| Formula | Space group | System | Theory | Remark | Result |
|---|---|---|---|---|---|
| ScCo3B2 | P6/mmm | +0.75% shear strain between [11-20] and [0001] | PET-OMat-S (machine-learned potential) | - | total energy per atom referenced to zero strain 0.278 meV atom⁻¹; stress in shear 1.133 GPa |
| Cr-Au-Ni compound CrAu₂Ni | I4̄m2 | -3.6% [110] uniaxial strain, lateral dimensions fixed | PBEsol | doubtful | total energy per atom referenced to zero strain 19.94 meV atom⁻¹ |
| semseyite (Pb₉Sb₈S₂₁) | - | shear strain of +3.38% between the [100] and [010] directions | PBEsol | - | total energy per atom referenced to zero strain 2.245 meV atom⁻¹; stress in shear 0.853 GPa |
| wolframite InTaO₄ | P2/c | -2% axial strain in the [100] direction | PET-OMat-S (machine-learned potential) | - | total energy per atom referenced to zero strain 2.048 meV atom⁻¹; stress along the uniaxial loading direction (positive for tension) -2.588 GPa |
| lithium zinc gallium sulfide LiZn₂GaS₄ | I4̄2m | under biaxial strain of -0.8% in the (100) plane | MACE-MPA-0+D3(BJ) (machine-learned potential) | - | total energy per atom referenced to zero strain 0.563 meV atom⁻¹; average of the two in-plane principal stresses (tension taken as positive) -0.584 GPa |
| IrPtGe₂Si₂ | R3̄m | +2.4% (0001) biaxial strain, out-of-plane dimension fixed | r2SCAN | doubtful | total energy per atom referenced to zero strain 19.45 meV atom⁻¹ |
| zirconium molybdenum tungsten oxide ZrMoWO₈ | Cm | -0.75% axial strain in the [010] direction | PBEsol | - | total energy per atom referenced to zero strain 0.189 meV atom⁻¹; stress along the uniaxial loading direction (positive for tension) -0.651 GPa |
| strontium zinc oxide SrZnO₂ | R3̄m | under biaxial strain of +2% in the (101̄0) plane | MACE-MPA-0 (machine-learned potential) | - | total energy per atom referenced to zero strain 6.090 meV atom⁻¹; average of the two in-plane principal stresses (tension taken as positive) 2.480 GPa |